DFT results

Q: What does GAM give for Hg1 P2 in Pna2_1, #33 (remark: doubtful: it includes the strain energy of another functional's geometry)?
A: The formation enthalpy is 0.19 eV/atom.

Task: estimate the r2SCAN+D3(BJ) result for a neutral palladium-on-gold antisite defect (PdAu) (site 2 of 3) in Au3 Pd1 in Pmm2, #25 (supercell of 32 atoms, under gold-rich conditions).
Answer: formation enthalpy 0.18 eV

Task: estimate the DFT-r2SCAN result for a neutral H interstitial in ZnGaBi in F-43m (24-atom cell).
Answer: maximum host-atom displacement Δr_max 0.720 Å

Task: estimate the PBEsol+D3(BJ) result for a neutral magnesium self-interstitial (Mg_i) in Cd2 Mg1 Se3 in Cm, #8 (24-atom simulation cell).
Answer: calculated largest gap near E_F 0.647 eV and calculated gap between the highest occupied and lowest unoccupied levels 0.120 eV

Task: estimate the DFT-r2SCAN result for magnesium-site gold (AuMg) in Cu1 La1 Mg1 Zn1 in F-43m, #216 (1 of 8 replaced).
Answer: energy of substitution -0.17 eV

Task: estimate the DFT-HSE06 result for CrHfCN in P3m1.
Answer: largest local magnetic moment (spin contribution) 2.925 μ_B

Task: estimate the DFT-HSE06 result for As8 Cd1 Hg1 Zn2 in C222, #21 (remark: doubtful).
Answer: calculated band gap 0.65 eV

Task: estimate the DFT-r2SCAN result for a neutral As vacancy (next to 2 Cd and 6 Zn) in CsCdZn3As3 in Pmm2 (32-atom cell).
Answer: mean outward relaxation of the nearest neighbours around the defect -0.291 Å and maximum host-atom displacement Δr_max 0.716 Å

Q: What does optPBE-vdW give for S substituting for Te (site 1 of 2) in TiTe2 in P63mc (1 in 16)?
A: The electronic density of states near the Fermi level (within about 0.4 eV) is 0.526 states/eV per atom.

Task: estimate the DFT-PBEsol result for a neutral strontium self-interstitial (Sr_i) in In8 Sr1 in I4/mmm, #139 (supercell of 27 atoms, under indium-rich conditions) (remark: doubtful: the cells may differ in a second way, such as a distortion that only some of them made, so their differences needn't come from the stated change).
Answer: formation enthalpy 1.00 eV

Q: What does DFT-PBEsol give for Fe6 Ge4 Sc1 in R-3m, #166 (remark: not the ground state)?
A: The electronic density of states near the Fermi level (within about 0.4 eV) is 0.999 states/eV per atom, the spin polarization ratio near the Fermi energy is -39.12 %, the Voigt–Reuss–Hill shear modulus is 77.04 GPa, the modulus of elasticity (Hill average) is 199.4 GPa, the C11 is 300.9 GPa and the C12 is 118.1 GPa.

Q: What does DFT-r2SCAN give for Au2 Ba1 Sn1 in P6_3/mmc, #194?
A: The electronic density of states near the Fermi level (within about 0.4 eV) is 0.445 states/eV per atom.

Q: What does PET-OMat-S (machine-learned potential) give for Lu substituting for Sc (next to 6 Ag, 2 Bi and 6 Sc) in Sc6Ag5Bi in C2/m (1 in 12)?
A: The energy of substitution is -0.01 eV.

Task: estimate the DD-r2SCANH result for oxygen-site nitrogen (NO) in caesium uranyl chloride (Cs2UO2Cl4) in C2/m, #12 (dopant: N, 25%).
Answer: calculated gap between the highest occupied and lowest unoccupied levels 4.161 eV, net spin magnetic moment per cell 1 μ_B and largest local magnetic moment (spin contribution) 0.528 μ_B

Q: What does vdW-DF-C09 give for Ga1 In1 P2 in Cm, #8 (remark: doubtful: it includes the strain energy of another functional's geometry)?
A: The formation enthalpy is -0.25 eV/atom.

Q: What does DFT-HSE06 give for Ag1 Cs1 S2 Zn1 in Cmme, #67?
A: The density is 4.495 g/cm^3, the average nearest-neighbor distance ⟨d_NN⟩ is 2.619 Å, the lattice parameter along the a axis is 6.088 Å, the lattice parameter b is 13.93 Å, the lattice parameter c is 6.452 Å and the mean interatomic distance between zinc and its 4 nearest neighbouring atoms is 2.389 Å.